Calculated properties

ordered Hf$_{0.5}$Zr$_{0.5}$O in No. 150; DFT-PBEsol; K$_0$: 221 GPa
LaZnSi in No. 119; MACE-MPA-0 (machine-learned potential); K$_0$: 70 GPa
Au2In in I4/mcm; DFT-PBEsol; K$_0$: 106 GPa
Ta$_5$Mn$_4$Fe in No. 123; DFT-PBEsol; K$_0$: 257 GPa